DFT results

SrCaSn2O6 in Pmmn was studied in r2SCAN with the gap of HSE06, with independent particles, where its highest principal long-wave refractive index equals 1.95 and its energy of the single oscillator that stands for its dispersion equals 10.0 eV. Within r2SCAN+rVV10 with the gap of HSE06, with independent particles, 2H-SiC in No. 186 is found to have a highest principal long-wave refractive index of 2.53 and an energy of the single oscillator that stands for its dispersion of 8.4 eV. monoclinic Zn2Be3Si5N10 in No. 7 was studied in r2SCAN with the gap of HSE06, with independent particles, where its highest principal long-wave refractive index equals 2.06 and its energy of the single oscillator that stands for its dispersion equals 10.9 eV. orthorhombic Be2Ga2SnO7 in No. 36 (gap: own) was studied in r2SCAN, with independent particles, where its highest principal long-wave refractive index equals 1.82 and its energy of the single oscillator that stands for its dispersion equals 9.1 eV. orthorhombic SiBS3 in No. 36 was studied in r2SCAN with the gap of HSE06, with independent particles, where its highest principal long-wave refractive index equals 2.80 and its energy of the single oscillator that stands for its dispersion equals 5.7 eV. Within r2SCAN with the gap of HSE06, with independent particles, GaAl3O6 in R3 is found to have a highest principal long-wave refractive index of 1.77 and an energy of the single oscillator that stands for its dispersion of 13.8 eV. Within r2SCAN with the gap of HSE06, with independent particles, triclinic Ga2HfSnO7 in No. 2 is found to have a highest principal long-wave refractive index of 1.96 and an energy of the single oscillator that stands for its dispersion of 10.3 eV. chalcopyrite LiInTe2 in No. 122 was studied in r2SCAN+rVV10 with the gap of HSE06, with independent particles, where its highest principal long-wave refractive index equals 2.57 and its energy of the single oscillator that stands for its dispersion equals 4.6 eV. Within r2SCAN with the gap of HSE06, with independent particles, BaB4O7 in Pnma is found to have a highest principal long-wave refractive index of 1.74 and an energy of the single oscillator that stands for its dispersion of 15.1 eV. Within r2SCAN with the gap of G₀W₀@r2SCAN, with independent particles, BaLaScTiO6 in R3 (gap: G0W0) is found to have a highest principal long-wave refractive index of 2.12 and an energy of the single oscillator that stands for its dispersion of 9.1 eV. monoclinic Hf9Ti2Sn5O32 in No. 3 was studied in r2SCAN with the gap of HSE06, with independent particles, where its highest principal long-wave refractive index equals 2.06 and its energy of the single oscillator that stands for its dispersion equals 9.8 eV. BeSiS3 in Cmc21 was studied in r2SCAN with the gap of HSE06, with independent particles, where its highest principal long-wave refractive index equals 2.42 and its energy of the single oscillator that stands for its dispersion equals 7.0 eV.